First-principles data

Q: What does HSE06 + spin-orbit coupling give for holes in the valence band of chalcopyrite-type CuPN2?
A: The highest power factor over relaxation time (300 K) is 25 ×10¹⁰ W/(m K² s), the highest power factor over relaxation time (600 K) is 34 ×10¹⁰ W/(m K² s) and the highest power factor over relaxation time (900 K) is 33 ×10¹⁰ W/(m K² s).

Q: What does HSE06 + spin-orbit coupling give for holes in the valence band of Ba3InB9O18 (P63/m, no. 176)?
A: The highest power factor over relaxation time (300 K) is 8.7 ×10¹⁰ W/(m K² s), the highest power factor over relaxation time (600 K) is 12 ×10¹⁰ W/(m K² s) and the highest power factor over relaxation time (900 K) is 14 ×10¹⁰ W/(m K² s).

Q: What does HSE06 + spin-orbit coupling give for holes in the valence band of Ba5B4O10F2 (C2/c, no. 15) (remark: The holes are so heavy that they may hop rather than move in bands, which the calculation assumes)?
A: The highest power factor over relaxation time (300 K) is 4.4 ×10¹⁰ W/(m K² s), the highest power factor over relaxation time (600 K) is 5.2 ×10¹⁰ W/(m K² s) and the highest power factor over relaxation time (900 K) is 5.2 ×10¹⁰ W/(m K² s).

Task: estimate the r²SCAN + spin-orbit coupling result for holes in LiH2AsO4 (Pna21) (remark: The holes are so heavy that they may hop rather than move in bands, which the calculation assumes).
Answer: highest power factor over relaxation time (300 K) 6.8 ×10¹⁰ W/(m K² s), highest power factor over relaxation time (600 K) 6.0 ×10¹⁰ W/(m K² s) and highest power factor over relaxation time (900 K) 5.1 ×10¹⁰ W/(m K² s)

Task: estimate the HSE06 + spin-orbit coupling result for holes in the valence band of ordered Hf0.5Ti0.5O2 (P2/c, no. 13).
Answer: highest power factor over relaxation time (300 K) 14 ×10¹⁰ W/(m K² s), highest power factor over relaxation time (600 K) 40 ×10¹⁰ W/(m K² s) and highest power factor over relaxation time (900 K) 56 ×10¹⁰ W/(m K² s)

Task: estimate the r²SCAN + spin-orbit coupling result for electron transport in stannite CZSiS.
Answer: highest power factor over relaxation time (with a coefficient of at least 100 microvolt per K, 300 K) 2.0 ×10¹⁰ W/(m K² s) and highest power factor over relaxation time (with a coefficient of at least 100 microvolt per K, 600 K) 10 ×10¹⁰ W/(m K² s)

Q: What does HSE06 + spin-orbit coupling give for holes in the valence band of BiB2O4F (P32, no. 145)?
A: The highest power factor over relaxation time (300 K) is 19 ×10¹⁰ W/(m K² s), the highest power factor over relaxation time (600 K) is 27 ×10¹⁰ W/(m K² s) and the highest power factor over relaxation time (900 K) is 28 ×10¹⁰ W/(m K² s).

Q: What does HSE06 + spin-orbit coupling give for holes in the valence band of CoAuS2 (R-3m, no. 166)?
A: The highest power factor over relaxation time (with a coefficient of at least 100 microvolt per K, 300 K) is 3.2 ×10¹⁰ W/(m K² s) and the highest power factor over relaxation time (with a coefficient of at least 100 microvolt per K, 600 K) is 17 ×10¹⁰ W/(m K² s).

Task: estimate the r²SCAN + spin-orbit coupling result for electron transport in Bi2InS4F (C2/m, no. 12).
Answer: highest power factor over relaxation time (300 K) 6.9 ×10¹⁰ W/(m K² s), highest power factor over relaxation time (600 K) 17 ×10¹⁰ W/(m K² s) and highest power factor over relaxation time (900 K) 31 ×10¹⁰ W/(m K² s)

Q: What does r²SCAN + spin-orbit coupling give for holes in the valence band of ilmenite-type magnesium metagermanate?
A: The highest power factor over relaxation time (300 K) is 27 ×10¹⁰ W/(m K² s), the highest power factor over relaxation time (600 K) is 37 ×10¹⁰ W/(m K² s) and the highest power factor over relaxation time (900 K) is 38 ×10¹⁰ W/(m K² s).

Q: What does r²SCAN + spin-orbit coupling give for electrons in Ta2NbO7F (Cmmm)?
A: The highest power factor over relaxation time (with a coefficient of at least 100 microvolt per K, 300 K) is 11 ×10¹⁰ W/(m K² s).

Q: What does HSE06 + spin-orbit coupling give for electron transport in SrB2C2 (I4/mcm, no. 140)?
A: The highest power factor over relaxation time (with a coefficient of at least 100 microvolt per K, 600 K) is 21 ×10¹⁰ W/(m K² s).

Task: estimate the HSE06 + spin-orbit coupling result for electron transport in yttrium diselenide (P21/c, no. 14).
Answer: highest power factor over relaxation time (300 K) 3.0 ×10¹⁰ W/(m K² s), highest power factor over relaxation time (600 K) 8.6 ×10¹⁰ W/(m K² s) and highest power factor over relaxation time (900 K) 22 ×10¹⁰ W/(m K² s)

Task: estimate the HSE06 + spin-orbit coupling result for electron transport in chalcopyrite CdSiSb2.
Answer: highest power factor over relaxation time (300 K) 14 ×10¹⁰ W/(m K² s), highest power factor over relaxation time (600 K) 45 ×10¹⁰ W/(m K² s) and highest power factor over relaxation time (900 K) 81 ×10¹⁰ W/(m K² s)

Task: estimate the HSE06 + spin-orbit coupling result for electrons in Ir4Si5 (P21/m).
Answer: highest power factor over relaxation time (300 K) 0.070 ×10¹⁰ W/(m K² s), highest power factor over relaxation time (600 K) 0.18 ×10¹⁰ W/(m K² s) and highest power factor over relaxation time (900 K) 0.28 ×10¹⁰ W/(m K² s)

Q: What does r²SCAN + spin-orbit coupling give for electrons in Sr3W2O9 (C2/c)?
A: The highest power factor over relaxation time (300 K) is 4.2 ×10¹⁰ W/(m K² s), the highest power factor over relaxation time (600 K) is 13 ×10¹⁰ W/(m K² s) and the highest power factor over relaxation time (900 K) is 22 ×10¹⁰ W/(m K² s).